Simulation summary

compound  space group  system  theory  remark  result
bare Pt(111)  -  reaction BuPO3H2 → C4H10O3P* + H* (by C-H scission; BuPO3H2 = butylphosphonic acid), 1.07 nm² cell, gas at 10 Pa  transition-state theory on rev-vdW-DF2//r2SCAN+rVV10  this method missed its lab check on sticking probabilities; its electronic state is in doubt; with estimated vibrations  log10 of the rate constant of the reaction from the adsorbed state in s⁻¹ (250 °C) 4.0
the gas-phase dissociation C2F5CH=CH2⁻ (much stretched) → CH2CHCF2 + CF3⁻  -  parent molecule: 3,3,4,4,4-pentafluoro-1-butene  ωB97M-V//ωB97X-D3(BJ)  not checked against measurements; the ion is at best metastable; a dipole-bound anion wouldn't show in this basis  dissociation energy at 0 K 1.59 eV
P-doped 2H-MoSe2 (P63/mmc) with 2.08% of Se sites substituted (6.7×10²⁰ cm⁻³)  -  layered bulk, neutral dopants in a periodic supercell, undoped r2SCAN+rVV10 lattice parameters, without SOC  r2SCAN on r2SCAN+rVV10 geometries  the same calculation in HSE06 missed its lab check  theoretical change in the band gap on doping (between the host-like band edges) -0.090 eV
stack of MoS2, MoS2 and WS2 (bottom to top) in AbA BaB CbC stacking  -  stacking notation starts at the bottom, capitals mark anions, common in-plane lattice imposed on the layers  optB86b-vdW  not checked against measurements  valence band maximum relative to the vacuum above -5.466 eV; conduction band minimum relative to the vacuum above -4.346 eV
amorphous HfO2 surface with an OH density of 6.7 nm⁻²  -  reaction O-H* + SiMe2(NMe2)2 → O-SiMe2(NMe2)* + HNMe2 (SiMe2(NMe2)2 = bis(dimethylamino)dimethylsilane), supercell area of 1.19 nm²  r2SCAN+rVV10  one patch of a glass that a learned potential made  H-N distance at the transition state (a bond that the reaction forms) 1.61 Å; Si-O distance at the transition state (a bond that the reaction forms) 2.42 Å; O-H distance at the transition state (a bond that the reaction breaks) 1.02 Å; Si-N distance at the transition state (a bond that the reaction breaks) 1.78 Å; lower bound on the transition state's imaginary frequency 62 cm-1; zero-point correction to the transition-state energy (relative to the separated reactants) 0.13 eV
amorphous SiO2 with 4.1 OH per nm²  -  reaction O-H* + Ru(dmpd)2 → O-Ru(dmpd)* + Hdmpd (Ru(dmpd)2 = bis(2,4-dimethylpentadienyl)ruthenium), 1.45 nm² cell, gas at 10 Pa  transition-state theory on rev-vdW-DF2//r2SCAN+rVV10  this method missed its lab check on sticking probabilities; a higher saddle may lie on the way; a lower path may exist; one patch of a glass that a learned potential made; the saddle may be that of another motion; the slab has a lower form  log10 of the net rate per site in s⁻¹, ignoring competing reactions (150 °C) -5.3; log10 of the net rate per site in s⁻¹, ignoring competing reactions (250 °C) -4.2; log10 of the net rate per site in s⁻¹, ignoring competing reactions (350 °C) -3.8; log10 of the net rate per site in s⁻¹, ignoring competing reactions (450 °C) -3.4
one nitrogen atom introduced into the amorphous MoN structure  -  one simulated sample, most stable site, local environment of Mo at 2.02, 2.04, 2.09 and 2.13 Å, neglecting zero-point motion  RPBE on rescaled r2SCAN geometries  not checked against measurements; a learned potential made the glass  solution energy at the most stable site (per atom, from N2 gas) 0.10 eV
Al2O3(0001) (α phase, clean surface)  -  F atom (bonded to Al of the surface) of reacted HF (split into F (on Al) and H (on O)), adsorption density 0.73 nm⁻²  r2SCAN ΔSCF on r2SCAN+rVV10 geometries  its lab check passed, but had no case like this; other products may be lower  core-level F 1s binding energy (from the vacuum level of the adsorbate-free surface, calibrated to one measured line) 689.57 eV
CoSi2  Fm-3m  free-standing 0.71 nm thick (100) film, 5 atomic layers, both faces Si-terminated, with 7.1 F atoms/nm² adsorbed in an ordered layer on the top face, 300 K, current along [011]  RPBE on rescaled r2SCAN geometries  not checked against measurements  ballistic conductance per width 7.23 G₀/nm; ballistic conductance per cross-sectional area 0.780 ×10¹⁵ S/m²; ratio to the bulk's ballistic conductance per area 0.997; ratio to the bulk's conductivity (at the same constant relaxation time) 0.759; ratio to the clean film's ballistic conductance (along the same crystal direction) 1.17
single Cu atom adsorbed on a pseudomorphic Rh bilayer on Ru(0001)  -  -  r2SCAN+rVV10  not checked against measurements; the slab's magnetism may be an artefact; the added element's arrangement is assumed  hopping diffusion barrier in the easiest direction 0.118 eV
an isolated pair of neutral Fe and Lu atoms  -  lowest electronic state found, relative to the separate atoms  scalar-relativistic ωB97M-V  not checked against measurements  interaction energy (0.3 Å apart) 10128.8 eV; interaction energy (0.35 Å apart) 6716.5 eV; interaction energy (0.4 Å apart) 4532.6 eV; interaction energy (0.45 Å apart) 3134.3 eV; interaction energy (0.5 Å apart) 2227.9 eV; interaction energy (0.6 Å apart) 1192.8 eV
hydrogen at a Σ7 (321)[-111] symmetrical tilt grain boundary in face-centered cubic copper  -  boundary loaded with 1.05 solute atoms per nm²  DFT-PBEsol  the same calculation in r2SCAN missed its lab check  segregation energy from its most stable site in bulk Cu (negative if bound) (most stable site) -0.15 eV
a 4-layer stack of MoS2 in AbA BcB CbC BcB stacking  -  sites lettered from the bottom, anions in capitals  DFT (LDA)  not checked against measurements; the LDA lacks long-range dispersion  interlayer binding energy (per interface) 12.82 meV/Å²
Y-substituted wurtzite GaN (16.7% cation-site substitution)  -  (0001) growth plane, 0% biaxial strain, disorder represented by a single quasi-random Ga40Y8N48 supercell  DFT (LDA)  not checked against measurements  lattice constant a 3.257 Å; lattice constant c 5.203 Å
dissociative attachment process e + RhH3 → H⁻ + RhH2 in the gas phase  -  -  r2SCAN-D4//ωB97X-D3(BJ)  not checked against measurements  thermochemical threshold energy at 0 K 2.25 eV
zirconium-doped zinc blende GaN, 18.8% of cation sites, with vacancy compensation on 6.25% of cation sites  -  0 GPa, Ga36Zr9N48 quasirandom supercell, single configuration  r2SCAN+rVV10  -  effective coordination number of Ga 4.0; mean bond length of Ga 1.949 Å; effective coordination number of Zr 4.0; mean bond length of Zr 2.085 Å; effective coordination number of N 3.6; mean bond length of N 1.968 Å
rutile TiO2  -  Sn-on-Ti substitution  DFT-HSE06  not converged with the cell's size; a charge may not be stable; the host's gap is unsure  transition level above valence band (+2/+1) 0.06 eV; transition level below conduction band (+2/+1) 3.35 eV; transition level above valence band (+1/0) 0.16 eV; transition level below conduction band (+1/0) 3.24 eV
gaseous MoCl2(OH)  -  name: dichloro(hydroxo)molybdenum  ωB97X-D3(BJ)  -  zero-point energy 0.429 eV; lowest harmonic wavenumber 94 cm-1; highest harmonic wavenumber 3833 cm-1
the aqueous cleavage of the Si-Si bond of Si(OH)3-SiH3 (a cluster model of silicon) by HF2⁻  -  1 further explicit water, etchant at 1 mol/L, associative path  r2SCAN-D4/SMD//B3LYP-D4  this method missed its lab check; with so few waters the separated reactants lie too high, so the etchant seems too reactive  Gibbs energy of the reactant complex relative to the separated reactants (25 °C) -2.4 kJ/mol; Gibbs energy of the first transition state relative to the separated reactants (Si-F forms, 25 °C) 37.6 kJ/mol; Gibbs energy of the intermediate relative to the separated reactants (adduct, 25 °C) 18.6 kJ/mol; Gibbs energy of the second transition state relative to the separated reactants (Si-Si breaks and 3 H transfers, 25 °C) 50.5 kJ/mol; Gibbs energy of the product complex relative to the separated reactants (25 °C) -108.6 kJ/mol
SiMe4 adsorbed on 4H-SiC(0001), with one OH on each top Si atom  -  coverage 1.02 per nm², intact  ωB97M-V//r2SCAN+rVV10  not checked against measurements; an idealized termination  adsorption energy (negative if bound) -0.39 eV
amorphous indium gallium zinc oxide with an atomic ratio of In:Ga:Zn = 2:1:1  -  In atom (neighbours O at 2.04, 2.14, 2.15, 2.33 and 2.38 Å; nearest metal Ga at 3.22 Å; 4.68 Å from the defect) at interstitial H (charge 0; as H on metal; nearest metals In at 1.9 Å, Ga at 2.5 Å, In at 3.0 Å, Zn at 3.2 Å and In at 3.3 Å)  DFT-r2SCAN  a learned potential made the glass; the structure isn't a minimum in HSE06; this form is never the stable one in HSE06  net s spin on the atom (in its PAW sphere) -0.002 electrons; net p spin on the atom (in its PAW sphere) -0.001 electrons; net d spin on the atom (in its PAW sphere) 0.002 electrons
cubic InP  F-43m, #216  O interstitial defect  DD-RSH-CAM  a further charge may be stable; a lower state may be missing; this method missed its lab check  only stable charge 0.00 e
cleavage of the MnF2–O bond in gas-phase MnOF2  -  -  B2GP-PLYP-D3(BJ)//ωB97X-D3(BJ)  not checked against measurements; the double hybrid and the other functionals disagree; spin-contaminated  bond dissociation energy at 0 K 1.67 eV
alpha-GaN  -  Co-on-Ga substitution, charge -1, spin 3/2, about C3v symmetry, nucleus: Ga with 4 N at 1.91 to 1.97 Å, 3.17 Å from the atom with the most spin, mean of 3 alike  r2SCAN on HSE06 geometries  the isotropic part lacks core polarization; in a test radical the isotropic part was over 25% off the all-electron value  isotropic ⁶⁹Ga hyperfine coupling a 3.72 MHz; axial ⁶⁹Ga hyperfine coupling b (A∥ = a + 2b) 0.64 MHz